Simulation summary

Task: estimate the HSE06 hybrid DFT result for TiSnF6 [Fm-3m, No. 225].
Answer: theoretical minimum vertical gap between the valence and conduction bands 3.92 eV, theoretical band-gap energy (incl. SOC) 3.91 eV and theoretical direct band gap with SOC 3.91 eV

Task: estimate the HSE06 hybrid DFT result for Tl3MgNi2F9 [P-3m1].
Answer: theoretical minimum vertical gap between the valence and conduction bands 4.85 eV and theoretical band-gap energy (incl. SOC) 4.61 eV

Task: estimate the HSE06 hybrid DFT result for ReBr2Cl2 [C2/m, No. 12].
Answer: theoretical minimum vertical gap between the valence and conduction bands 2.30 eV

Task: estimate the HSE06 hybrid DFT result for BaCe2ZnN4 [Cmcm, No. 63].
Answer: theoretical minimum vertical gap between the valence and conduction bands 2.35 eV and theoretical band-gap energy (incl. SOC) 2.10 eV

Task: estimate the r2SCAN meta-GGA result for Np2O2Te [I4/mmm, No. 139].
Answer: theoretical minimum vertical gap between the valence and conduction bands 1.23 eV and theoretical band-gap energy (incl. SOC) 1.00 eV

Task: estimate the HSE06 hybrid DFT result for NdYBr5 [P2_1/m, No. 11] (remark: 4f levels left out).
Answer: theoretical minimum vertical gap between the valence and conduction bands 1.08 eV

Task: estimate the HSE06 hybrid DFT result for CsIn5Br6 [C2/m, No. 12].
Answer: theoretical minimum vertical gap between the valence and conduction bands 2.25 eV and theoretical band-gap energy (incl. SOC) 2.09 eV

Q: What does r2SCAN+rVV10 give for BeInCl3 [C2/m, No. 12]?
A: The theoretical minimum vertical gap between the valence and conduction bands is 3.32 eV.

Q: What does HSE06 hybrid DFT give for KNaAgCl3 [P2_1/m, No. 11]?
A: The theoretical minimum vertical gap between the valence and conduction bands is 3.91 eV and the theoretical band-gap energy (incl. SOC) is 3.88 eV.

Task: estimate the HSE06 hybrid DFT result for Sr2AlV11O22 [Amm2].
Answer: theoretical minimum vertical gap between the valence and conduction bands 1.34 eV

Q: What does HSE06 hybrid DFT give for Nb2SiS10 [P2_12_12, No. 18]?
A: The theoretical minimum vertical gap between the valence and conduction bands is 1.18 eV.

Q: What does HSE06 hybrid DFT give for Gd2SeCl4 [C2/c]?
A: The theoretical minimum vertical gap between the valence and conduction bands is 4.03 eV.

Task: estimate the HSE06 hybrid DFT result for Tl3ZnCl5 [I4/mcm, No. 140].
Answer: theoretical minimum vertical gap between the valence and conduction bands 4.06 eV, theoretical band-gap energy (incl. SOC) 3.80 eV and theoretical direct band gap with SOC 3.80 eV

Q: What does HSE06 hybrid DFT give for thallium thiocyanate [Pbcm, No. 57]?
A: The theoretical minimum vertical gap between the valence and conduction bands is 3.06 eV, the theoretical band-gap energy (incl. SOC) is 2.44 eV and the theoretical direct band gap with SOC is 2.82 eV.

Task: estimate the HSE06 hybrid DFT result for YAgTe2 [P3m1, No. 156].
Answer: theoretical minimum vertical gap between the valence and conduction bands 2.41 eV, theoretical band-gap energy (incl. SOC) 1.43 eV and theoretical direct band gap with SOC 2.22 eV

Q: What does HSE06 hybrid DFT give for RaSi7P10 [P1]?
A: The theoretical minimum vertical gap between the valence and conduction bands is 1.54 eV, the theoretical band-gap energy (incl. SOC) is 1.44 eV and the theoretical direct band gap with SOC is 1.54 eV.

Q: What does HSE06 hybrid DFT give for β-calcium metasilicate [P-1, No. 2]?
A: The theoretical minimum vertical gap between the valence and conduction bands is 6.83 eV and the theoretical band-gap energy (incl. SOC) is 6.66 eV.

Task: estimate the r2SCAN meta-GGA result for Li2GdDyF8 [I-4] (remark: 4f levels left out).
Answer: theoretical minimum vertical gap between the valence and conduction bands 6.94 eV

Q: What does HSE06 hybrid DFT give for Sc7RhCl12 [R-3, No. 148]?
A: The theoretical minimum vertical gap between the valence and conduction bands is 0.64 eV.

Q: What does HSE06 hybrid DFT give for FrRu(SO4)2 [C2/m, No. 12]?
A: The theoretical minimum vertical gap between the valence and conduction bands is 2.40 eV.

Q: What does HSE06 hybrid DFT give for K2SrNpS4 [P2/m]?
A: The theoretical minimum vertical gap between the valence and conduction bands is 2.65 eV.

Q: What does HSE06 hybrid DFT give for TbYO2(OH)2 [Pm] (remark: 4f levels left out)?
A: The theoretical minimum vertical gap between the valence and conduction bands is 5.76 eV.

Task: estimate the r2SCAN+rVV10 result for Rb2TlAgBr6 [P21/c].
Answer: theoretical minimum vertical gap between the valence and conduction bands 0.31 eV and theoretical band-gap energy (incl. SOC) 0.31 eV

Q: What does r2SCAN meta-GGA give for metascolecite (CaAl2Si3O10·2H2O)?
A: The theoretical minimum vertical gap between the valence and conduction bands is 5.64 eV.